Computed values

compound & case & functional & remark & local density of states at the Fermi energy in cation plane 7 [per eV per cation] & local density of states at the Fermi energy in cation plane 8 [per eV per cation] \\
\hline
orthorhombic (Pca2_1) Hf$_{0.5}$Zr$_{0.5}$O$_{2}$(001) ferroelectric capacitor with Ti-terminated TiN(111) electrodes at zero bias & 8 cation planes thick, ordered alloy, rock-salt TiN strained to fit the film, abrupt single-domain model, polarization counted from cubic fluorite, polarized from bottom to top, with one added H atom in the top electrode, one per 79 Å², neutral cell, planes counted from the interface that the polarization points away from & r2SCAN+rVV10 & not checked against measurements; the film became distorted at an interface & 0.060 & 0.30 \\
shorted Hf$_{0.5}$Zr$_{0.5}$O$_{2}$ FeCAP (Pca21 phase, (001) orientation) with TaC(110) on both sides & 8-cation-plane film, ordered alloy, TaC (rock salt) strained in-plane to the film, abrupt interfaces, single domain, P referenced to cubic fluorite, plane 1 at the interface P points away from & r2SCAN+rVV10 & not checked against measurements & 0.0046 & 0.084 \\
a shorted capacitor of polar (Pca21) Hf0.5Zr0.5O2 (001) between Mo(110) electrodes & 8 cation planes thick, ordered alloy, bcc Mo strained to fit the film, abrupt single-domain model, polarization counted from cubic fluorite, with Sc in place of all the outermost cations and 1/2 O removed for each outermost cation at its top interface, polarized away from the top interface, planes counted from the interface that the polarization points away from & r2SCAN+rVV10 & not checked against measurements & 0.0081 & 0.18 \\